Si, B_Si-Sn_Si pair, charge -1, C3v symmetry, local vibrational mode: the highest of 2, 2-fold degenerate
functional: r²SCAN
isotope shift of the harmonic wavenumber (¹⁰B in place of ¹¹B at the defect's B): 25.4 cm-1